Calculated properties

compound	symmetry	theory	shear modulus G [GPa]	Young modulus [GPa]	Poisson's ratio ν	ρ [g/cm^3]	bulk modulus −V(∂P/∂V) [GPa]	universal elastic anisotropy index
Mn4Ni4GeSi3	Pm	r2SCAN meta-GGA	81.5	206	0.27	6.91	145	0.58
Ba3ZnIn4	Pmmn	r2SCAN meta-GGA	13.5	35.1	0.30	5.58	28.4	3.1